Calculations on double perovskite Ba₂ScSbO₆ (element: Sb) with PBEsol, harmonic yield a softest optical mode frequency at q = 0 in GGA-PBEsol (negative if unstable) of 102 cm⁻¹, a highest Γ-point phonon frequency without LO-TO splitting (PBEsol) of 740 cm⁻¹, a lowest phonon frequency at cell-doubling q-points (PBEsol, negative if imaginary) of 91 cm⁻¹, a largest imaginary phonon frequency from PBEsol (shown as negative, 0 if none) of 0 cm⁻¹, a PBEsol highest phonon frequency ω_max of 740 cm⁻¹ and a PBEsol mean phonon frequency ⟨ω⟩ of 302 cm⁻¹.